First-principles data

Formula	Space group	System	Method	EA [eV]
calcium magnesium sulfide (Ca4MgS5)	#71	(0 1 0) surface plane, Ca4MgS5 termination above Ca4MgS5, from the bulk band edges	r2SCAN meta-GGA	2.13